Within r²SCAN, chlorine substituting for oxygen in amorphous indium gallium zinc oxide (In:Ga:Zn = 1:1:2) (at an O site originally bonded to Zn at 1.93 Å, Zn at 2.01 Å, In at 2.08 Å, Zn at 2.11 Å) (remark: a learned potential made the glass; not checked against measurements; one site in one model; one of its charges may have a lower form; in a larger cell the conduction band may take its electrons; the ion has left its site, so it's more like an interstitial near a neutral vacancy; includes a lasting rearrangement of the glass) is found to have a trap depth E$_{c}$ − E$_{t}$ (1+/1-) of -0.62 eV.
Within DD-PBE0, amorphous gallium zinc oxide (5:1 Ga:Zn) with one O replaced by Cl (at an O site originally bonded to Ga at 1.79 Å, Ga at 1.88 Å, Ga at 1.91 Å) (remark: a learned potential made the glass; not checked against measurements; one site in one model; the ion has left its site, so it's more like an interstitial near a neutral vacancy) is found to have a trap depth E$_{c}$ − E$_{t}$ (1+/1-) of 1.22 eV.